First-principles data

Q: What does HSE06 on r2SCAN geometries give for a Ga atom (bonded to 4 O; 3.00 Å from the defect) at interstitial H (charge +1; as a hydroxyl; nearest metals Ga at 2.5 Å, Zn at 2.5 Å, Zn at 2.6 Å, In at 2.8 Å and Ga at 3.0 Å) in amorphous 1:2:1 indium-gallium-zinc oxide (remark: such values missed their lab check; a learned potential made the glass)?
A: The nuclear quadrupole coupling constant C_Q of ⁷¹Ga is 13.8 MHz.

Task: estimate the r2SCAN+rVV10 result for B/Gd co-doped rocksalt AlN with 8.33% B and 8.33% Gd on the cation sites (σ = 0, single SQS configuration, Al40B4Gd4N48) (remark: not checked against measurements).
Answer: a lattice parameter 4.170 Å